Simulation summary

Crystal & Case & Method & Remark & avg. ICOHP (O–Hf back bonds, intact), before modification, surface O binding 1 added H [eV] & Bond-averaged ICOHP for intact back bonds from surface O with 1 added H to neighboring Hf, after modification [eV] \\
\hline
fluorinated monoclinic HfO₂ (001) surface with 7.6 F in bridging sites per nm², after 5.7 HF per nm² adsorbed & 1.05 nm² cell & r2SCAN+rVV10 & a rebuilt layer, which a real surface needn't reach; from a provisional projection; the starting surface has a lower form & -7.29 & -4.87 \\